Compound & Symmetry & System & Theory & Remark & Result \\
\hline
Mo(110) single-crystal surface & - & - & r2SCAN+rVV10 & - & ε$_d$ (surface-layer Mo, E$_F$ = 0) -0.22 eV \\
cubic Ge & Fd$\bar{3}$m & sheared along [1$\bar{1}$0] on (111), cell otherwise free to relax & r2SCAN meta-GGA & on a coarse k-mesh that may miss the band edges & E$_g$ at the highest stress reached with r2SCAN 0.00 eV \\
chromium–cesium neutral-atom pair in isolation & - & lowest electronic state found, unrestricted calculation & scalar-relativistic r2SCAN & - & net unpaired electron count at an internuclear distance of 2.4 Å 5; net unpaired electron count at an internuclear distance of 2.6 Å 5; net unpaired electron count at an internuclear distance of 2.8 Å 5; net unpaired electron count at an internuclear distance of 3 Å 5 \\
splitting of the silicon model compound Si(SiH$_3$)$_2$(OH)-SiH$_3$ at the Si-Si bond by HF in water & - & 3 additional explicit water molecules, 1 M etchant, associative mechanism & PBE0-D3(BJ)/SMD//B3LYP-D4 & this method missed its lab check; the change with temperature is unreliable & per-bond log10 TST rate (rate in s⁻¹) for 1 M etchant at T = 80 °C -2.9 \\
lithium–argon neutral-atom pair in isolation & - & lowest-energy state found, μ > 0 for Ar(δ+) polarity & scalar-relativistic r2SCAN & - & dipole moment at a separation of 0.6 Å 2.08 D; dipole moment at a separation of 0.7 Å 2.40 D; dipole moment at a separation of 0.8 Å 2.25 D; dipole moment at a separation of 0.9 Å 2.47 D; dipole moment at a separation of 1 Å 2.82 D; dipole moment at a separation of 1.1 Å 3.09 D \\
rutile TiO2 & - & (111) film at -0.5% biaxial strain, space group C2/m, the ideal rutile cell's axes a ≤ b, single domain at 0 K and fixed strain & DFT (PBEsol) & the same calculation in r2SCAN+rVV10 missed its lab check; functionals disagree over twofold along one direction; its symmetry isn't settled; undoped rutile TiO2 comes out much too soft & smallest principal component of the static permittivity tensor 263; intermediate principal static dielectric constant 299; largest eigenvalue of the static dielectric tensor 760 \\
bare Ru(0001) & - & surface Ru atom (bonded to 9 Ru, and to C of the adsorbate; 0.1 Å above the adsorbate-free surface's top heavy atom) beside intact adsorbed hexafluoroacetylacetone (enol), coverage 0.99 per nm² & RPBE ΔSCF on r2SCAN+rVV10 geometries & its lab check passed, but had no case like this & Ru 3d5/2 core-level binding energy (CLBE, Fermi-level reference, aligned to one measured peak) 279.63 eV; Ru 3d5/2 chemical shift referenced to the substrate's own Ru 3d5/2 line -0.36 eV \\
gas-phase reaction NbI3 → NbI2 + I & - & - & ωB97M(2)//PBE0-D3(BJ) & not checked against measurements & bond dissociation energy at 298 K (as an enthalpy) 284.8 kJ mol⁻¹ \\
amorphous InGaZnO4 & - & Zn atom (bonded to 4 O; to 5 O without the defect; 2.41 Å from the defect) at an O vacancy holding one H (charge +1; as H on metal; the missing O was bonded to 1 In, 1 Ga and 2 Zn; nearest metals Ga at 2.0 Å, Zn at 2.2 Å, Zn at 2.4 Å, In at 3.0 Å and Ga at 3.1 Å) & r2SCAN meta-GGA & not checked against measurements; a learned potential made the glass; without the cell's charged background, about 0.2 eV higher per unit of positive charge; with the core hole its sign may differ & initial-state Zn 1s core-level binding energy shift relative to the Zn average in the defect-free film -0.14 eV; change in the atom's initial-state Zn 1s binding energy on introducing the defect 0.02 eV \\
AlN & - & substitutional Zn on the Al site (Zn$_\text{Al}$), most stable geometry for each charge state & DD-r2SCAN & not checked against measurements & (+/0) thermodynamic transition level above the valence band edge 0.56 eV; pressure coefficient of the (+1/0) charge transition level with respect to the valence band edge -4 meV/GPa; pressure dependence of the (+1/0) level depth below E$_C$, d(E$_C$ − E$_T$)/dP 48 meV/GPa \\
NiAl & Pm-3m & Co on Al's site & optB86b-vdW on r2SCAN geometries & not checked against measurements & solution energy of Co relative to bulk Co and bulk Al 1.73 eV \\
CH2 adsorbed on Si-terminated tetragonal MoSi2(112) & - & - & rev-vdW-DF2 & - & shortest interfacial C–Si bond, adsorbate C to surface Si 1.90 Å; intra-adsorbate C–H bond length 1.10 Å \\
SiH$_3$N(CH$_3$)$_2$_ads → N(CH$_3$)$_2$_ads + SiH$_3$_ads step on the Ru/Si-terminated surface of CsCl-type RuSi(110) & - & - & harmonic transition-state theory on RPBE//rev-vdW-DF2 & the saddle has no imaginary mode on a rigid slab; it probably has a faster way to split & log10 of the rate constant of the forward reaction in s⁻¹ at 200 °C 2.0; log10 of the rate constant of the forward reaction in s⁻¹ at 300 °C 4.0; log10 of the rate constant of the forward reaction in s⁻¹ at 400 °C 5.4; log10 of the reverse rate constant in s⁻¹ at 300 °C, per site at unit coverages 8.7; reactive sticking coefficient at 300 °C (log10) -7.5 \\
Ta_2 adsorbed on 4H-SiC(0001) precovered with 1 ML of H (one atop each topmost Si) & - & lowest-energy isomer located, incl. any surface reaction & rev-vdW-DF2 & the same calculation in r2SCAN+rVV10 missed its lab check; it reacts with the surface, and a lower structure may well be missing & energy released per atom when isolated adatoms aggregate into the cluster (positive if exothermic) 1.28 eV; excess energy per atom relative to the bulk metal 3.23 eV; cohesive energy per atom of the adsorbed cluster, including its bonding to the surface, vs. free atoms (positive = bound) 5.03 eV \\
gas-phase dissociative electron attachment e⁻ + Se(NMe2)(OH) → Se(OH) + NMe2⁻ & - & - & PBE0-D3(BJ)//ωB97X-D3(BJ) & not checked against measurements & thermodynamic threshold (T = 0 K) 1.78 eV \\
rutile GeO2 & P42/mnm & As on Ge's site next to a vacancy of Ge, charge -3 & r2SCAN meta-GGA & - & average net Bader charge of 2 oxygen atoms at a distance of 1.3 Å from the defect centre -1.19 e; 2-atom average QTAIM charge for the lower-valued of 2 kinds of O site 2.4 Å from the defect centre -1.26 e; mean net Bader charge of 2 oxygen atoms located 2.4 Å from the center of the defect (algebraically higher of 2 site types there) -1.20 e; average net Bader charge of 2 germanium atoms at a distance of 3.1 Å from the defect centre 2.58 e; average net Bader charge of 4 oxygen atoms at a distance of 3.1 Å from the defect centre -1.26 e; average net Bader charge of 3 germanium atoms at a distance of 4.1 Å from the defect centre 2.57 e \\
gaseous WO2Cl⁺ & - & singlet, cation of: chlorodioxotungsten & ωB97X-D3(BJ) & - & zero-point energy E$_{ZP}$ 0.219 eV \\
amorphous Si$_{30}$B$_8$O$_{72}$ (borosilicate glass, 4 B : 15 Si) & - & reaction Si-O + H2O → Si-OH + H-O of one molecule with one Si-O bond, attack on Si bonded to 4 O, cleaving one typical 1.63 Å bond to O that bridges 2 Si at 140° & transition-state theory on r2SCAN+rVV10 & not checked against measurements; the glass is a bond-switching model; no tunnelling or back reaction & log10 prefactor (s⁻¹, incl. ZPE term, 900 °C) 11.0 \\
CH$_2$ adsorbate on a fluorinated α-Al$_2$O$_3$(0001) slab, 15.3 bridging F atoms/nm² & - & coverage 0.73 per nm², reacted: CH2F (with F from the surface, on Al) & HSE06-D3//r2SCAN+rVV10 & not checked against measurements; other products may be lower & reactive adsorption energy relative to the gas-phase molecule (negative = exothermic) -0.64 eV \\
an isolated pair of neutral Kr and Xe atoms & - & lowest electronic state found, relative to the separate atoms & scalar-relativistic r2SCAN & this method missed its lab check on noble gases' repulsion below 80 eV & interaction energy at a separation of 0.7 Å 982.4 eV; interaction energy at a separation of 0.8 Å 601.9 eV; interaction energy at a separation of 0.9 Å 385.2 eV; interaction energy at a separation of 1 Å 258.6 eV; interaction energy at a separation of 1.1 Å 179.9 eV; interaction energy at a separation of 1.2 Å 127.8 eV \\
zinc-blende Si$_{0.5}$Ge$_{0.5}$ & F$\bar{4}$3m & Si vacancy (V$_\text{Si}$), an ordered alloy, charge -3, spin 1/2, about C2v symmetry, nucleus: Si with 4 Ge at 2.40 to 2.43 Å, 2.43 Å from the atom with the most spin, mean of 4 alike & DD-PBE0 on HSE06 geometries & - & site spin magnetisation (Voronoi-cell integration) 0.022 electrons \\
the reaction TaI5(g) + 7/3 [AlI3]2(g) + 7 H2(g) → Al3Ta(s) + 5/3 AlI3(g) + 14 HI(g) & - & - & RPBE//rev-vdW-DF2 & this method missed its lab check, putting depositions too far uphill & electronic energy of reaction 11.42 eV; Gibbs free energy change at 200 °C for gaseous reactants and products each at 1 bar 7.05 eV; Gibbs free energy change at 300 °C for gaseous reactants and products each at 1 bar 6.25 eV; Gibbs free energy change at 400 °C for gaseous reactants and products each at 1 bar 5.47 eV \\
H atom transfer from adsorbed CHOH to the Si-terminated C54-TiSi$_2$(111) surface, leaving HCO* & - & - & RPBE//rev-vdW-DF2 & not checked against measurements & energy of reaction with all species adsorbed separately -0.67 eV \\
amorphous gallium zinc oxide with an atomic Ga:Zn ratio of 1:2 & - & O atom (of a hydroxyl; neighbours Zn at 1.97 Å (which has 4 O), Zn at 2.01 Å (5 O), Zn at 2.05 Å (4 O); H at 0.980 Å; 0.98 Å from the defect) at interstitial H (charge +1; as a hydroxyl; nearest metals Zn at 2.3 Å, Zn at 2.4 Å, Ga at 2.5 Å, Zn at 2.5 Å and Zn at 2.6 Å) & LAK ΔSCF on r2SCAN geometries & a learned potential made the glass; without the cell's charged background, about 0.2 eV higher per unit of positive charge & XPS chemical shift ΔE$_b$ of the O 1s level relative to its mean in the defect-free film 1.87 eV \\